- tetragonal CdHg2S3 [I-4m2], (100) facet, 6.2 Å film: DFT-r2SCAN ionization potential (IP) 5.8 eV